Computed values

Formula, Symmetry, Case, Functional, Net p spin on the atom (in its PAW sphere) [electrons]
monoclinic hafnium(IV) oxide, P21/c, "Sn replacing Hf complexed with N in an interstitial position, charge 0, spin 1/2, about C1 symmetry, nucleus: O with 3 Hf at 2.09 to 2.18 Å, 2.59 Å from the atom with the most spin", HSE06, 0.019